Simulation summary

Compound; Symmetry; System; Functional; Remark; Result
the aqueous cleavage of the Si-C bond of SiF3-CH2CH2SiH3 (a cluster model of SiC or SiCO) by water; -; 3 further explicit waters, in pure water, associative path; r2SCAN-D4/SMD//B3LYP-D4; this method missed its lab check; "Gibbs free energy barrier at 25 °C (largest rise from the reactants or any preceding minimum) 127.0 kJ/mol; log10 of the Eyring rate constant per bond (s⁻¹) in pure water at 25 °C -9.4"
isolated neutral Ne–As atom pair; -; lowest state found, V(r)/(Z_1Z_2e²/4πε_0r); scalar-relativistic r2SCAN; not checked against measurements; "φ(r = 0.15 Å) 0.346; φ(r = 0.2 Å) 0.266; φ(r = 0.25 Å) 0.213; φ(r = 0.3 Å) 0.168; φ(r = 0.35 Å) 0.133; φ(r = 0.4 Å) 0.106"
gas-phase Si2H5Cl fragmenting into SiH2ClSiH2 and atomic hydrogen; -; parent molecule: chlorodisilane; CCSD(T)//ωB97X-D3(BJ); not checked against measurements; BDE(0 K) 3.76 eV
cyclo[CH2CH2CH2CHCHCH]* → chd* + H* on Ir(211); -; chd: 1,3-cyclohexadiene; RPBE//rev-vdW-DF2; not checked against measurements; energy change of the surface reaction, each species adsorbed on its own -0.43 eV
gas-phase reaction e + Mo(C2H4)(CO)3 → C2H4⁺ + Mo(CO)3 + 2e; -; -; PBE0-D3(BJ)//ωB97X-D3(BJ); not checked against measurements; thermodynamic energy threshold E_thr at 0 K 11.55 eV
single H2O molecule on suspended graphene with one H-terminated nanopore (ten atoms of two adjacent rings missing, one H on each of 8 rim atoms); -; -; HSE06-D3(BJ) on r2SCAN+rVV10 geometries; "r2SCAN+rVV10 missed its lab check on the few such cases measured; partly strain, at r2SCAN+rVV10's lattice constant"; "ΔE_TS for permeation (vs. free gas) 0.008 eV; permeation barrier from the physisorbed state 0.328 eV"
Si-I; -; zinc–zinc defect pair (Zn(Si)–Zn(Si)), charge 0, spin 1, about D3d symmetry, nucleus: Si with 4 Si at 2.36 Å, 2.36 Å from the atom with the most spin, mean of 6 alike; hybrid DFT (HSE06); "the ground state is unsure; probably depends on the cell's size; the isotropic part lacks core polarization"; "²⁹Si Fermi contact term 0.86 MHz; ²⁹Si dipolar hyperfine coupling T (A∥ = a_iso + 2T) -0.63 MHz"
fcc Co; -; substitutional titanium (Ti(Co)); DFT (PBEsol); -; "on-site magnetic moment of the solute -0.5 μ_B; defect-induced change in total magnetic moment -4.9 μ_B"
the gas-phase dissociation PtO(OH)2 → Pt(OH)2 + O; -; -; PBE0-D3(BJ)//ωB97X-D3(BJ); "not checked against measurements; a ground state's spin is unsure"; BDE(0 K) 3.01 eV
amorphous In-Ga-Zn-O (In:Ga:Zn = 2:2:1); -; "H atom (of a hydroxyl; nearest O at 0.978 and 1.95 Å; its O has Zn at 2.02 Å (which has 4 O), In at 2.12 Å (5 O)) at interstitial H (charge +1; as a hydroxyl; nearest metals Zn at 2.4 Å, In at 2.4 Å, Zn at 2.6 Å, Ga at 2.7 Å and Zn at 2.9 Å)"; HSE06 on r2SCAN geometries; "such values missed their lab check, which had only other elements; a learned potential made the glass"; "quadrupolar coupling C_Q(²H) 0.256 MHz; EFG tensor asymmetry 0.11"
reaction HfCl2(NH3)(g) → HfCl2(g) + NH3(g); -; -; r2SCAN-D4//ωB97X-D3(BJ); not checked against measurements; BDE(0 K) 0.93 eV
gaseous RhFCl2; -; name: dichlorofluororhodium; ωB97X-D3(BJ); -; "charge on the Rh atom from Hirshfeld population analysis (HPA) 0.56 e; charge on the F atom from Hirshfeld population analysis (HPA) -0.26 e; net charge on each Cl atom from Hirshfeld population analysis -0.15 e; Hirshfeld ρ_s(Rh) 1.47; Hirshfeld ρ_s(F) 0.20; min. Hirshfeld spin on one Cl atom 0.10"
Si–N bond cleavage by H3PO4 at Si(OH)2-NH in the Si(OH)2NH(SiH2NH) ring (silicon nitride cluster model) in aqueous solution; -; 3 additional explicit water molecules, 1 M etchant, associative mechanism; PBE0-D3(BJ)/SMD//B3LYP-D4; "this method missed its lab check; no saddle was found, so a constrained structure stands in for it"; first transition-state Gibbs energy referenced to infinitely separated reactants (silicon–oxygen bond formation and 3 hydrogen transfers, 25 °C) 3.7 kJ/mol
amorphous In-Ga-Zn-O (In:Ga:Zn = 1:3:6); -; "Zn atom (bonded to 4 O; 3.87 Å from the defect) at an O vacancy (charge +2; the missing O was bonded to 1 Ga and 3 Zn; nearest metals Zn at 2.0 Å, Zn at 2.5 Å, Zn at 2.7 Å, Ga at 2.8 Å and Ga at 3.1 Å)"; HSE06 on r2SCAN geometries; "such values missed their lab check; a learned potential made the glass; includes a lasting rearrangement of the glass"; electric quadrupole interaction constant C_Q(⁶⁷Zn) -25.2 MHz
clean RuAl(110) surface; -; "surface Al atom (bonded to 6 Ru and 2 Al, and to O of the adsorbate; 0.1 Å above the adsorbate-free surface's top heavy atom) beside intact adsorbed acetic acid, coverage 1.00 × 10¹⁴ cm⁻²"; RPBE ΔSCF on r2SCAN+rVV10 geometries; "its lab check passed, but had no case like this; its calibration, in a metal, may not carry over"; BE(Al 2p3/2) relative to the Fermi edge with single-line experimental calibration 72.37 eV
B in place of one Al atom 4.2 Å below the Al/Ni-terminated NiAl(110) surface; -; -; rev-vdW-DF2; -; "signed vertical distance of B above the clean slab's top atoms -4.21 angstrom; displacement Δr of B from its nominal lattice site 0.04 angstrom; shortest B–Ni distance 2.23 angstrom; net Bader charge of B -0.20 e; maximum atomic displacement d_max in the host 0.29 angstrom"
Ru(0001), with a quarter layer of O in hcp hollows (2×2); -; "surface Ru atom (bonded to 9 Ru, and to S of the adsorbate; 1.2 Å below the adsorbate-free surface's top heavy atom) beside intact adsorbed MeSH, coverage 0.99 per nm²"; PBEsol ΔSCF on r2SCAN+rVV10 geometries; its lab check passed, but had no case like this; "BE(Ru 3d5/2) relative to the Fermi edge with single-line experimental calibration 279.69 eV; binding energy offset of the ruthenium 3d5/2 photoemission peak from the substrate's own peak -0.30 eV"
SiH3F* dissociation to SiH2F* + H* on the NiSi(111) surface exposing both Ni and Si; -; -; r2SCAN+rVV10//rev-vdW-DF2; not checked against measurements; energy change of the surface reaction, each species adsorbed on its own -1.38 eV
reaction Co(Cp)* → Co(cyclo[CCHCHCHCH])* + H* on Si-terminated CoSi2(111) precovered with 2.0 Co(Cp) per nm²; -; 1.49 nm² of surface per periodic cell; optB88-vdW//rev-vdW-DF2; this method puts whole depositions too far uphill; energy change of the surface reaction, each species adsorbed on its own 0.46 eV
sublimation 1/2 Nb2(C6H7P)4Cl8(s) → NbC12Cl4H14P2(g) (C6H7P has SMILES Pc1ccccc1); -; orthorhombic molecular crystal in Pbca with 4 formula units in the unit cell; PBE0-D4//rev-vdW-DF2; the same calculation in rev-vdW-DF2 missed its lab check on differences between like compounds; "static sublimation energy without vibrational contributions 182.7 kJ/mol; heat of sublimation at 298 K (approximated as static energy − 2RT) 177.8 kJ/mol"
clean W(110); -; "Mo(CO)6 adsorbed on a full inhibitor layer of pyridine (bound by pyridine → C5H4N* + ½ H2; 4.7 per nm²), cell footprint 1.48 nm²"; r2SCAN+rVV10; not checked against measurements; molecular adsorption energy, E(surface + molecule) − E(surface) − E(molecule) -0.44 eV
Y+Ta co-substituted ZrO2 with the tetragonal P42/nmc structure (cation-site fractions: 6.25% Y, 6.25% Ta); -; film constrained in plane to the (001) net of the polar phase, biaxially strained by 0%, own lowest-energy orientation, alloy modeled by one Zr28Y2Ta2O64 SQS; DFT (r2SCAN); the same calculation in r2SCAN+rVV10 missed its lab check; "mean strain-clamped static permittivity, electronic plus ionic 52.7; out-of-plane static permittivity at fixed strain, fourfold axis in plane 73.4; lowest principal static κ at fixed strain 19.3; intermediate principal value of the clamped static dielectric tensor 64.8; largest principal static relative permittivity ε^S 73.9"
Ba1 Ge3 Rh1; I4mm, tetragonal; at the r2SCAN equilibrium geometry; DFT (PBEsol); -; "a-axis ρ₀λ figure of merit in the constant-mean-free-path approximation 22.4 ×10⁻¹⁶ Ω m²; ρλ along the c axis at constant λ 16.7 ×10⁻¹⁶ Ω m²; ρλ (constant λ, from direction-averaged σ) 20.1 ×10⁻¹⁶ Ω m²"
the gas-phase dissociation Hf(NMe2)3(OH)⁺ → Hf(NMe2)3 + OH⁺; -; -; ωB97M-V//ωB97X-D3(BJ); not checked against measurements; dissociation energy at 0 K 11.73 eV
the gas-phase dissociative electron attachment e⁻ + Ru(O)H2 → RuH2⁻ + O; -; -; ωB97M-V//ωB97X-D3(BJ); not checked against measurements; thermodynamic energy threshold E_thr at 0 K 3.77 eV
NH2 on the chlorinated monoclinic HfO2(-111) slab, terminal Cl at 2.3 nm⁻² and bridging Cl at 6.9 nm⁻²; -; molecular adsorption, coverage 0.76 nm⁻²; r2SCAN+rVV10; not checked against measurements; adsorption energy (negative if bound) -0.83 eV
monoclinic ZrO2; P21/c, monoclinic; rhodium incorporated on the zirconium sublattice (Rh(Zr)), N↑ − N↓ equivalent to 1 μB at q = -4 and 0 μB at q = -5, higher-lying local minimum at q = -5; DFT (r2SCAN); "one charge is never the lowest (negative U); it has rearranged away from the named sites; one vibration describes it poorly; one charge would lose its carrier to a band; such values missed their lab check"; "Huang–Rhys factor in charge state -4, starting from the geometry of charge state -5 73; ħω_eff, charge state q = -4, along the -4/-5 configuration coordinate 17 meV; ħω_eff, charge state q = -5, along the -4/-5 configuration coordinate 20 meV"
otherwise H-passivated GaN(0001) slab in which one Sc replaces the nearest like top-layer atom not bonded to the reactive site; -; reaction NH2* + H* → NH3(g) (recombinative desorption) at two neighbouring top atoms (Ga-NH2 and Ga-H), 3/4 ML H, 1.05 nm² supercell; r2SCAN+rVV10; the surface rearranged as it relaxed; "d(N–H) at the TS (bond formed) 1.37 angstrom; TS bond length of the Ga–H bond that is cleaved 1.86 angstrom; TS bond length of the Ga–N bond that is cleaved 1.96 angstrom; lower bound on the size of the imaginary frequency along the reaction coordinate at the TS 1191 1/cm"
gaseous Ir(PMe3)⁺; -; triplet, cation of: (trimethylphosphine)iridium; PBE0-D3(BJ)//ωB97X-D3(BJ); the singlet is spin-contaminated, so the true gap is probably about twice this; ΔE_elec(singlet − triplet) 0.24 eV
Si0.5Ge0.5(100)-(2×1), with one Cl on each dimer atom; -; recoil ejection of SiCl from the surface, kick along the outward normal to the group SiCl as a whole, which has 1 Si-Si and 2 Si-Ge bonds to the surface and whose Si lies 2.05 Å below the highest atom, 1.22 nm² cell at 0 K; HSE06 on r2SCAN geometries; not checked against measurements; unrelaxed removal energy of neutral SiCl (all atoms fixed) 5.83 eV
HfB2; P6/mmm; Cu migration by the vacancy mechanism, on Hf's site, paired with a vacancy of Hf; RPBE on r2SCAN geometries; "the same calculation in r2SCAN missed its lab check; may not be converged with the cell's size; an upper bound"; activation energy of diffusion at a fixed vacancy concentration 4.46 eV
the gas-phase dissociative ionization e⁻ + IrCp(PF3) → IrCp + PF3⁺ + 2 e⁻; -; -; ωB97M-V//ωB97X-D3(BJ); "not checked against measurements; a ground state's spin is unsure"; thermodynamic energy threshold E_thr at 0 K 14.15 eV